PBEsol predicts that praseodymium cuprate [I4/mmm] has a net magnetic moment of 0.50 μB/atom.

LDA predicts that a neutral hydrogen vacancy (V_H) (site 1 of 2) in β-rubidium silanide (30-atom simulation cell) has a net spin moment of the cell of 1 μB and a largest spin moment on one atom of 0.792 μB.